{"compound": "the reaction Cu(CH3N(CH3)CH2C(CH3)O)(dmap)* → Cu(dmap)* + CH3N(CH3)CH2C(CH3)O* on Al-terminated θ-CuAl2(001)", "system": "dmap: 1-dimethylamino-2-propoxide", "method": "rev-vdW-DF2", "remark": "this method missed its lab check; a bond is so stretched that an adsorbate may be little more than its pieces; an earlier saddle may be higher", "Ea from the adsorbed reactant [eV]": 0.46}
{"compound": "reaction MoCpN(CO)* → MoCpN* + CO* on Mo(110)", "method": "r2SCAN+rVV10//rev-vdW-DF2", "remark": "the same calculation in rev-vdW-DF2 missed its lab check", "Ea from the adsorbed reactant [eV]": 0.92}
{"compound": "H transfer to the surface, SiH3OC(CH3)(CHC(CH3)(O))* → SiH2OC(CH3)(CHC(CH3)(O))* + H*, on Si-terminated CoSi2(111)", "method": "RPBE//rev-vdW-DF2", "remark": "a lower, chelated state may have been missed; the saddle is mainly another motion than the bond's breaking; the reactant is unbound in this method, so this means little", "Ea from the adsorbed reactant [eV]": 0.34}
{"compound": "BH2* dissociation to BH* + H* at the (111) surface of rhodium", "method": "rev-vdW-DF2", "remark": "this method missed its lab check", "Ea from the adsorbed reactant [eV]": 0.01}
{"compound": "elementary step CH3* → CH2* + H* on the Al-terminated (110) surface of γ-TiAl", "method": "RPBE//rev-vdW-DF2", "Ea from the adsorbed reactant [eV]": 1.32}
{"compound": "reaction ring-C6* → chain-C6* on Al/Co-terminated CoAl(110)", "system": "chain-C6: a chain of bare carbon atoms, ring-C6: a ring of bare carbon atoms", "method": "rev-vdW-DF2", "remark": "this method missed its lab check", "Ea from the adsorbed reactant [eV]": 0.76}
{"compound": "elementary step SiCl2N(C(CH3)(NCH3))(CH3)* → SiCl2* + Me-amd* on NiSi(111) with mixed Ni/Si termination", "system": "Me-amd: N,N'-dimethylacetamidinate", "method": "r2SCAN+rVV10//rev-vdW-DF2", "remark": "the same calculation in rev-vdW-DF2 missed its lab check", "Ea from the adsorbed reactant [eV]": 0.70}
{"compound": "fragmentation of adsorbed SiH3SiH into SiH3 and SiH adspecies on Si-terminated Mo3Si(110)", "method": "RPBE//rev-vdW-DF2", "remark": "an adsorbate has partly split", "Ea from the adsorbed reactant [eV]": 0.47}
{"compound": "the reaction Nb(CH3)Cl* → NbCl* + CH3* on Si-terminated NbSi2(10-12)", "method": "r2SCAN+rVV10//rev-vdW-DF2", "remark": "the same calculation in rev-vdW-DF2 missed its lab check", "Ea from the adsorbed reactant [eV]": 0.68}
{"compound": "reaction Mo(N(CH3)2)2(NH)* → Mo(HN(CH3)2)(N(CH3)2)N* on Mo/N-terminated β-Mo2N(001)", "method": "rev-vdW-DF2", "remark": "this method missed its lab check", "Ea from the adsorbed reactant [eV]": 1.51}
{"compound": "Ta(NH3)Cl4* → Ta(NH3)Cl3* + Cl* on the N-terminated ε-TaN(10-11) surface", "method": "optB88-vdW//rev-vdW-DF2", "remark": "the same calculation in rev-vdW-DF2 missed its lab check; the saddle is mainly another motion than the bond's breaking", "Ea from the adsorbed reactant [eV]": 0.15}
{"compound": "dissociation of adsorbed SiClCH3 into SiCH3* and Cl* on Si-terminated t-WSi2(112) (tetragonal)", "method": "rev-vdW-DF2", "remark": "this method missed its lab check", "Ea from the adsorbed reactant [eV]": 0.30}
{"compound": "CH3C(C)CHC(CH3)CO(a) → CH3C(C)CHCCH3(a) + CO(a) on the ruthenium (0001) surface", "method": "RPBE//rev-vdW-DF2", "Ea from the adsorbed reactant [eV]": 0.90}
{"compound": "the reaction CHCOH* → CHCO* + H* on Co(0001)", "method": "optB88-vdW//rev-vdW-DF2", "remark": "the same calculation in rev-vdW-DF2 missed its lab check", "Ea from the adsorbed reactant [eV]": 0.98, "transition-state energy referenced to the vapor-phase reactant [eV]": -2.18}
{"compound": "reaction TiCpNCl2* → TiCpNCl* + Cl* on N/Ti-terminated TiN(100)", "method": "RPBE//rev-vdW-DF2", "Ea from the adsorbed reactant [eV]": 0.82}
{"compound": "the reaction Al(CH3CH(CH2)CH3)3Cl* → Al(CH3CH(CH2)CH3)3* + Cl* on Al/Ir-terminated IrAl(110)", "method": "RPBE//rev-vdW-DF2", "remark": "a bond is so stretched that an adsorbate may be little more than its pieces; the barrier may be far too high, as the path may not begin at the reactant's lowest pose; only an estimate, as no saddle converged", "Ea from the adsorbed reactant [eV]": 1.21}